## the gas-phase dissociative ionization e⁻ + GaCl2(NiPr2) → GaCl2⁺ + NiPr2 + 2 e⁻
ωB97M-V//ωB97X-D3(BJ) results
remark: not checked against measurements
thermochemical threshold at 0 K: 11.26 eV

## a-InGaZnO (In:Ga:Zn = 2:1:3), In atom (with a share of the trapped electrons; neighbours O at 2.08, 2.19, 2.25 and 2.64 Å; nearest metal Ga at 2.58 Å; 3.75 Å from the defect) at interstitial H (charge -1; as a hydroxyl; nearest metals Zn at 2.4 Å, Ga at 2.5 Å, Ga at 2.5 Å, Ga at 2.6 Å and Zn at 3.3 Å)
HSE06 on r2SCAN geometries results
remark: such values missed their lab check, which had only other elements; a learned potential made the glass; metals trap two of the electrons, and in HSE06 such forms are almost never as stable as charge +1; includes a lasting rearrangement of the glass
C_Q(¹¹⁵In): -500 MHz
electric field gradient asymmetry parameter: 0.42

## a free-standing (100) film of 8 cation layers cut from tetragonal (P42/nmc) Hf0.5Zr0.5O2, indexed on a 3.6 × 3.6 × 5.2 Å cell, Hf and Zr in alternate planes, with 1 HF taken up on each face per 37 Å² cell
one-shot HSE06 on r2SCAN+rVV10 orbitals and geometries results
remark: this method missed its lab check; it may have no barrier to the lower form; sensitive to the arrangement of H; only metastable; the k-mesh can miss a band edge
ionisation energy I from bulk E_v (mean of top and bottom faces): 8.34 eV

## pre-reaction complex of the gas-phase protolysis Hf(CH3O)3(OH) + H2O → Hf(CH3O)2(OH)2 + CH3OH, multiplicity = 1
ωB97M-V//ωB97X-D3(BJ) results
remark: not checked against measurements
relative enthalpy at 298 K (vs. separated reactants): -50.1 kJ mol⁻¹

## the gas-phase addition Nb((CH3)3CN)(N(CH3)2)3 + CH3OH → Nb((CH3)3CNH)(N(CH3)2)3(CH3O)
transition-state theory with Eckart tunneling on PW6B95-D3(BJ)//ωB97X-D3(BJ) results
remark: not checked against measurements; may be far slower at low pressure
base-10 logarithm of the limiting high-pressure rate constant k_∞ in cm³ molecule⁻¹ s⁻¹ at 100 °C: -18.1
base-10 logarithm of the limiting high-pressure rate constant k_∞ in cm³ molecule⁻¹ s⁻¹ at 200 °C: -17.4
base-10 logarithm of the limiting high-pressure rate constant k_∞ in cm³ molecule⁻¹ s⁻¹ at 300 °C: -16.9
base-10 logarithm of the limiting high-pressure rate constant k_∞ in cm³ molecule⁻¹ s⁻¹ at 400 °C: -16.6

## amorphous-phase GeS2, one CO molecule, at one cell's bottleneck, in a ring of 8 Ge and 8 S atoms, centred 2.48 Å from the nearest atom of the undisturbed glass, closest contact O to S 2.95 Å
r2SCAN+rVV10 results
remark: a learned potential made the glass
length of the activated jump: 3.2 Å
maximum net displacement of a glass atom in the jump over the barrier: 0.6 Å
energy barrier for that single jump from its higher-energy side at coarser settings: 0.04 eV
energy barrier for that single jump from its lower-energy side at coarser settings: 0.52 eV

## bare rutile TiO2(110), ordered monolayer of the carboxylic acid C9H18O2 (R-COOH → RCOO* + H*, R = octyl, H* on a surface anion), 2.61 × 10¹⁴ molecules/cm², 1 per cell
BEEF-vdW on rev-vdW-DF2 geometries results
remark: not checked against measurements; sensitive to the slab's thickness
SAM formation energy per molecule vs the unfunctionalized surface and gas-phase precursor (negative if exothermic): -1.74 eV

## polar o-ZrO2 with 3.12% of the cations replaced by Be and 1.56% of the O sites left vacant as compensation, biaxially strained (0%) (111) film, single Zr31BeO63 SQS, coherent polarization reversal through the tetragonal structure
r2SCAN+rVV10 results
remark: not checked against measurements
polarization reversal barrier: 22.8 meV per formula unit
energy of the polarization-reversed state with respect to the starting state, for a fixed dopant arrangement: 4.8 meV per formula unit
P_sp (half the switching charge along c): 49.3 μC/cm2
out-of-plane component of the spontaneous polarization (P_s): 28.8 μC/cm2

## hafnium on the silicon site near the interface of o-Hf0.5Zr0.5O2(100) on a-SiO2, 1.2 Å from interface 2 in a-SiO2, coordinated by 4 O
TASK results
remark: one site in one model; a metastable level in HSE06; its rebonding leaves an atom further out short of a bond; the same calculation in HSE06 missed its lab check
thermodynamic transition level (+1/0) with respect to the valence band maximum of orthorhombic Hf0.5Zr0.5O2: 0.15 eV

## amorphous gallium-zinc oxide (1:2 Ga:Zn), Ga atom (bonded to 4 O at 1.79 to 1.89 Å), pristine, quenched model 5
r2SCAN results
remark: such values missed their lab check; a learned potential made the glass; the sign means little, as η is near 1
⁷¹Ga quadrupolar coupling constant C_Q: -19.1 MHz
electric field gradient asymmetry parameter: 0.95

## cubic Y2O3 in Ia-3, Ge on Y's site next to interstitial H, charge -1, spin 1/2, on the Y site with 6 O at a mean 2.28 Å, about C1 symmetry, nucleus: O with 3 Y at 2.17 to 2.24 Å, 3.18 Å from the atom with the most spin
HSE06 results
remark: this charge is never the stable one
isotropic hyperfine interaction with the oxygen-17 nucleus: -9.76 MHz
anisotropic ¹⁷O hyperfine coupling constant b (A∥ = a + 2b): -2.71 MHz
¹⁷O nuclear quadrupole coupling e²Qq/h: 0.77 MHz
asymmetry parameter η: 0.83
∫(ρ↑ − ρ↓) dV over the atom's Voronoi cell: 0.020 electrons
s-orbital spin population in the atom's PAW sphere: 0.001 electrons

## amorphous Al2O3 with 7.2 F per nm², C atom (bonded to 3 H and C; one of 2 alike) of intact adsorbed iPrOH, coverage 0.90 per nm²
HSE06 ΔSCF on r2SCAN+rVV10 geometries results
remark: not checked against measurements; one small patch, and a learned potential made the glass; the surface is metastable, as it has a lower form
C 1s core-level shift (CLS) relative to C bonded to 3 H and C in gas-phase iPrOH, averaged over 2 such atoms: 0.89 eV

## W(001)/orthorhombic Hf0.5Zr0.5O2/W(001) stack with 6.0 extra O atoms per nm², O atom (bonded to 1 W at 2.00 Å and 2 Zr at 2.09 to 2.12 Å; 3.4 Å from the defect's centre; 2.1 Å into the orthorhombic Hf0.5Zr0.5O2 from the electrode's outer plane that the polarization points towards) at C on O's site (in the electrode's outer plane that the polarization points towards) in a stack
LAK ΔSCF on r2SCAN geometries results
remark: atoms' shifts narrowly missed their lab check; one small model of the interface; the stack has a lower, rebuilt form; atoms move off their sites; the oxide's binding energies are probably too high
O 1s BE (vs. E_F, calibrated to one measured line): 530.70 eV

## single Sn adatom on Si(100)-(2×1):H (1 H per Si dimer atom)
PBEsol results
remark: the same calculation in r2SCAN+rVV10 missed its lab check on metal adatoms
adsorption energy relative to the free atom (negative = bound): -2.287 eV

## bare Cu(111) slab, C atom (bonded to 2 H, N and C; one of 2 alike) of intact adsorbed trimethyl(pyrrolidino)silane, surface coverage 0.67 nm⁻²
PBEsol ΔSCF on r2SCAN+rVV10 geometries results
remark: its lab check passed, but had no case like this
C 1s binding energy (referenced to the Fermi level, calibrated to one measured line): 285.34 eV

## α-cristobalite SiO2(101) slab with 4.9 single Si–OH groups per square nanometer of surface, reaction O-H* + Al(OiPr)3 → O-Al(OiPr)2* + iPrOH (first ligand exchange), slab area 1.63 nm² per cell
rev-vdW-DF2//r2SCAN+rVV10 results
remark: not checked against measurements
initial-state adsorption energy ΔE_ads (negative if energetically favourable): -2.01 eV
ΔE from infinitely separated reactants to infinitely separated products: -1.55 eV
net energy change from isolated reactants to isolated products at the most favorable site examined: -1.72 eV
ΔE (separated reactants → adsorbed products, before desorption): -2.50 eV
energy required to desorb the gaseous product: 0.95 eV

## short-circuited metal-insulator-metal stack (metal: Mo(110), insulator: wurtzite Al0.67Sc0.33N(0001)), 8 cation planes thick, ordered alloy with zigzag chains of the rarer cation, bcc Mo strained to fit the film, abrupt single-domain model, with Nb in place of the metal of the electrode's first plane at its top interface, polarized toward the top interface
r2SCAN+rVV10 results
remark: the same calculation in HSE06 missed its lab check
conduction-band offset from the electrode Fermi level (P away from the interface): 1.05 eV
electron SBH at the interface on the head side of the polarization vector: 1.37 eV
p-type Schottky barrier with polarisation pointing away from the interface: 2.28 eV
p-type Schottky barrier with polarisation pointing towards the interface: 1.97 eV

## the reaction SiBrN(CH3)2* → N(CH3)2* + SiBr* on Si-terminated Mo5Si3(110)
optB88-vdW//rev-vdW-DF2 results
remark: not checked against measurements
surface reaction energy ΔE, each adsorbate in its own cell: -0.33 eV

## H_i defect in amorphous In-Al-Zn oxide, cation ratio In:Al:Zn = 3:1:2, Fermi energy at E_C, chemical potential set by ½H2
HSE06 (relaxed in HSE06) results
remark: a learned potential made the glass; the activation energy is too high, to judge by measurements on In-Ga-Zn oxides
standard deviation over samples of the lowest formation energy plus long-range migration barrier, charge +1: 0.06 eV

## HfN in Fm-3m, La diffusion by exchange with a vacancy, at a Hf lattice site with a paired Hf vacancy, rich limits bounded by the pure elements or by spontaneously forming vacancies, no competing compounds included
optB86b-vdW on r2SCAN geometries results
remark: the same calculation in r2SCAN missed its lab check; diffusion in real samples may be far faster
activation energy of diffusion with equilibrium vacancies, Hf-rich: 6.13 eV
activation energy of diffusion with equilibrium vacancies, N-rich: 4.47 eV

## Ru(hfac)2(CO)2 adsorbed on Ru(0001) precovered with 23.9 B per nm², 1.59 nm² cell, hfac: hexafluoroacetylacetonate
rev-vdW-DF2 results
remark: the search may have missed a lower arrangement of the layer
minimum bond length from adsorbed-species carbon to surface boron: 1.60 Å
minimum bond length from adsorbed-species oxygen to surface boron: 1.44 Å
longest Ru-C bond length in the adsorbate: 1.91 Å
longest C-O bond length in the adsorbate: 1.33 Å
longest Ru-O bond length in the adsorbate: 2.14 Å
longest C-C bond length in the adsorbate: 1.54 Å

## the reaction Ir(EtCp)(cod)* → Ir(cyclo[CCH2CH2CHCHCH2CH2CH])(EtCp)* + H* on Ir(211) precovered with 5.5 H per nm², 1.82 nm² cell, cod: 1,5-cyclooctadiene
rev-vdW-DF2 results
remark: this method missed its lab check on clean surfaces' barriers; the barrier may be far too high, as the path may not begin at the reactant's lowest pose; the clean surface was searched harder than the layer
transition-state energy relative to that on the clean surface, both referenced to the gas phase: 1.80 eV

## monoclinic HfO2 in P21/c, Sn on Hf's site next to Sr on Hf's site, in its lowest form at each charge
DD-r2SCAN results
remark: not checked against measurements
relaxation volume ΔV_rel of the -2 charge state, Fermi energy at the valence band edge: 16.9 Å³
charge-state -2 relaxation volume, Fermi level pinned to the conduction band edge: 14.4 Å³
slope of defect formation energy vs. (001) biaxial tensile strain, charge state -2, Fermi level at VBM: -280 meV/%
∂E_form/∂ε for [100] uniaxial loading with free lateral relaxation, tensile strain positive, charge -2, Fermi energy at the VBM: -181 meV/%

## a shorted capacitor of polar (Pca21) HfO2 (001) between Ta-ended TaN(111) electrodes, 8 cation planes thick, rock-salt TaN strained to fit the film, abrupt single-domain model, polarization counted from cubic fluorite
RPBE on r2SCAN+rVV10 geometries results
remark: the same calculation in r2SCAN+rVV10 missed its lab check; an electrode reconstructed; includes any change in the interface's bonding
change in electron Schottky barrier height on polarization reversal (P away from minus toward the electrode): -0.81 eV